{"compound": "cobalt disilicide", "space_group": "No. 225", "system": "fluorite-type structure, in uniaxial strain normal to (100), lateral lattice held", "method": "DFT (r2SCAN)", "remark": "run without spin, though a magnetic state lies lower at the highest stress; past the first instability in r2SCAN", "in-plane normal stress σ_[010] at σ_max (+ for tension) [GPa]": 20.1, "in-plane normal stress perpendicular to [010] at maximum stress (tension positive) [GPa]": 20.1, "d_min(Si–Si) at peak stress (neighbor pairs of the unstrained lattice) [angstrom]": 2.66, "largest separation of initially neighboring silicon atoms at the highest stress reached [angstrom]": 3.93, "shortest interatomic distance d(Co–Si) at the highest stress for pairs that were neighbours before straining [angstrom]": 2.72, "max. Co-Si interatomic distance at max. stress (zero-strain neighbor list) [angstrom]": 2.72}
{"compound": "aluminium nitride", "space_group": "No. 186", "system": "wurtzite structure, in uniaxial strain normal to (10-10), lateral lattice held", "method": "DFT (r2SCAN)", "in-plane normal stress σ_[1̄21̄0] at σ_max (+ for tension) [GPa]": 9.24, "in-plane normal stress perpendicular to [1̄21̄0] at maximum stress (tension positive) [GPa]": 11.6, "shortest interatomic distance d(Al–N) at the highest stress for pairs that were neighbours before straining [angstrom]": 1.92, "max. Al-N interatomic distance at max. stress (zero-strain neighbor list) [angstrom]": 2.20}
{"compound": "elemental rhodium", "space_group": "No. 225", "system": "in uniaxial strain normal to (100), lateral lattice held", "method": "DFT (r2SCAN)", "remark": "run without spin, though a magnetic state lies lower at the highest stress; past the first instability in r2SCAN", "in-plane normal stress σ_[010] at σ_max (+ for tension) [GPa]": 22.9, "in-plane normal stress perpendicular to [010] at maximum stress (tension positive) [GPa]": 22.9, "d_min(Rh–Rh) at peak stress (neighbor pairs of the unstrained lattice) [angstrom]": 2.69, "largest separation of initially neighboring rhodium atoms at the highest stress reached [angstrom]": 3.03}
{"compound": "tungsten silicide", "space_group": "No. 139", "system": "C11b structure, in biaxial tension in (100), equal strains in the plane, free along its normal", "method": "DFT (r2SCAN)", "remark": "past the first instability in r2SCAN", "in-plane normal stress σ_[010] at σ_max (+ for tension) [GPa]": 32.7, "in-plane normal stress perpendicular to [010] at maximum stress (tension positive) [GPa]": 32.9, "shortest interatomic distance d(W–Si) at the highest stress for pairs that were neighbours before straining [angstrom]": 2.71, "max. W-Si interatomic distance at max. stress (zero-strain neighbor list) [angstrom]": 2.99, "d_min(Si–Si) at peak stress (neighbor pairs of the unstrained lattice) [angstrom]": 2.72, "largest separation of initially neighboring silicon atoms at the highest stress reached [angstrom]": 2.85}
{"compound": "wolfram", "space_group": "No. 229", "system": "in biaxial tension in (110), equal strains in the plane, free along its normal", "method": "DFT (r2SCAN)", "remark": "past the first instability in r2SCAN", "in-plane normal stress σ_[001] at σ_max (+ for tension) [GPa]": 27.3, "in-plane normal stress perpendicular to [001] at maximum stress (tension positive) [GPa]": 33.1, "d_min(W–W) at peak stress (neighbor pairs of the unstrained lattice) [angstrom]": 2.68, "largest separation of initially neighboring tungsten atoms at the highest stress reached [angstrom]": 3.48}
{"compound": "GaN", "space_group": "P63mc", "system": "wurtzite structure, in uniaxial strain normal to (11-20), lateral lattice held", "method": "DFT (r2SCAN)", "in-plane normal stress σ_[0001] at σ_max (+ for tension) [GPa]": 10.9, "in-plane normal stress perpendicular to [0001] at maximum stress (tension positive) [GPa]": 14.6, "shortest interatomic distance d(Ga–N) at the highest stress for pairs that were neighbours before straining [angstrom]": 1.97, "max. Ga-N interatomic distance at max. stress (zero-strain neighbor list) [angstrom]": 2.25}
{"compound": "copper", "space_group": "No. 225", "system": "in biaxial tension in (111), equal strains in the plane, free along its normal", "method": "DFT (r2SCAN)", "remark": "past the first instability in r2SCAN", "in-plane normal stress σ_[11̄0] at σ_max (+ for tension) [GPa]": 15.9, "in-plane normal stress perpendicular to [11̄0] at maximum stress (tension positive) [GPa]": 15.9, "d_min(Cu–Cu) at peak stress (neighbor pairs of the unstrained lattice) [angstrom]": 2.48, "largest separation of initially neighboring copper atoms at the highest stress reached [angstrom]": 2.88}
{"compound": "elemental ruthenium", "space_group": "No. 194", "system": "in biaxial tension in (0001), equal strains in the plane, free along its normal", "method": "DFT (r2SCAN)", "in-plane normal stress σ_[21̄1̄0] at σ_max (+ for tension) [GPa]": 36.2, "in-plane normal stress perpendicular to [21̄1̄0] at maximum stress (tension positive) [GPa]": 36.2, "d_min(Ru–Ru) at peak stress (neighbor pairs of the unstrained lattice) [angstrom]": 2.63, "largest separation of initially neighboring ruthenium atoms at the highest stress reached [angstrom]": 3.03}
{"compound": "carborundum", "space_group": "No. 186", "system": "4H polytype, in biaxial tension in (0001), equal strains in the plane, free along its normal", "method": "DFT (r2SCAN)", "in-plane normal stress σ_[21̄1̄0] at σ_max (+ for tension) [GPa]": 48.7, "in-plane normal stress perpendicular to [21̄1̄0] at maximum stress (tension positive) [GPa]": 48.7, "shortest interatomic distance d(Si–C) at the highest stress for pairs that were neighbours before straining [angstrom]": 1.87, "max. Si-C interatomic distance at max. stress (zero-strain neighbor list) [angstrom]": 2.21}
{"compound": "carbon", "space_group": "No. 227", "system": "in uniaxial strain normal to (110), lateral lattice held", "method": "DFT (r2SCAN)", "remark": "past the first instability in r2SCAN", "in-plane normal stress σ_[001] at σ_max (+ for tension) [GPa]": 12.3, "in-plane normal stress perpendicular to [001] at maximum stress (tension positive) [GPa]": 7.01, "d_min(C–C) at peak stress (neighbor pairs of the unstrained lattice) [angstrom]": 1.51, "largest separation of initially neighboring carbon atoms at the highest stress reached [angstrom]": 1.82}
{"compound": "elemental tantalum", "space_group": "No. 229", "system": "in uniaxial strain normal to (110), lateral lattice held", "method": "DFT (r2SCAN)", "remark": "past the first instability in r2SCAN", "in-plane normal stress σ_[001] at σ_max (+ for tension) [GPa]": 23.5, "in-plane normal stress perpendicular to [001] at maximum stress (tension positive) [GPa]": 20.9, "d_min(Ta–Ta) at peak stress (neighbor pairs of the unstrained lattice) [angstrom]": 2.86, "largest separation of initially neighboring tantalum atoms at the highest stress reached [angstrom]": 3.89}
{"compound": "gallium monoarsenide", "space_group": "No. 216", "system": "in biaxial tension in (100), equal strains in the plane, free along its normal", "method": "DFT (r2SCAN)", "in-plane normal stress σ_[010] at σ_max (+ for tension) [GPa]": 11.8, "in-plane normal stress perpendicular to [010] at maximum stress (tension positive) [GPa]": 11.8, "shortest interatomic distance d(Ga–As) at the highest stress for pairs that were neighbours before straining [angstrom]": 2.65, "max. Ga-As interatomic distance at max. stress (zero-strain neighbor list) [angstrom]": 2.65}
{"compound": "titanium(III) nitride", "space_group": "No. 225", "system": "in biaxial tension in (100), equal strains in the plane, free along its normal", "method": "DFT (r2SCAN)", "remark": "past the first instability in r2SCAN", "in-plane normal stress σ_[010] at σ_max (+ for tension) [GPa]": 40.4, "in-plane normal stress perpendicular to [010] at maximum stress (tension positive) [GPa]": 40.4, "shortest interatomic distance d(Ti–N) at the highest stress for pairs that were neighbours before straining [angstrom]": 2, "max. Ti-N interatomic distance at max. stress (zero-strain neighbor list) [angstrom]": 2.45}
{"compound": "germanium", "space_group": "No. 227", "system": "in uniaxial strain normal to (110), lateral lattice held", "method": "DFT (r2SCAN)", "in-plane normal stress σ_[001] at σ_max (+ for tension) [GPa]": 5.10, "in-plane normal stress perpendicular to [001] at maximum stress (tension positive) [GPa]": 1.47, "d_min(Ge–Ge) at peak stress (neighbor pairs of the unstrained lattice) [angstrom]": 2.51, "largest separation of initially neighboring germanium atoms at the highest stress reached [angstrom]": 2.82}
{"compound": "indium monophosphide", "space_group": "No. 216", "system": "in biaxial tension in (110), equal strains in the plane, free along its normal", "method": "DFT (r2SCAN)", "in-plane normal stress σ_[001] at σ_max (+ for tension) [GPa]": 11.8, "in-plane normal stress perpendicular to [001] at maximum stress (tension positive) [GPa]": 11.9, "shortest interatomic distance d(In–P) at the highest stress for pairs that were neighbours before straining [angstrom]": 2.64, "max. In-P interatomic distance at max. stress (zero-strain neighbor list) [angstrom]": 3.02}
{"compound": "iridium", "space_group": "No. 225", "system": "in uniaxial strain normal to (110), lateral lattice held", "method": "DFT (r2SCAN)", "remark": "past the first instability in r2SCAN", "in-plane normal stress σ_[001] at σ_max (+ for tension) [GPa]": 28.7, "in-plane normal stress perpendicular to [001] at maximum stress (tension positive) [GPa]": 20.9, "d_min(Ir–Ir) at peak stress (neighbor pairs of the unstrained lattice) [angstrom]": 2.72, "largest separation of initially neighboring iridium atoms at the highest stress reached [angstrom]": 3.13}
{"compound": "Mo", "space_group": "Im-3m", "system": "in uniaxial strain normal to (100), lateral lattice held", "method": "DFT (r2SCAN)", "remark": "past the first instability in r2SCAN", "in-plane normal stress σ_[010] at σ_max (+ for tension) [GPa]": 29.9, "in-plane normal stress perpendicular to [010] at maximum stress (tension positive) [GPa]": 29.9, "d_min(Mo–Mo) at peak stress (neighbor pairs of the unstrained lattice) [angstrom]": 3, "largest separation of initially neighboring molybdenum atoms at the highest stress reached [angstrom]": 4.00}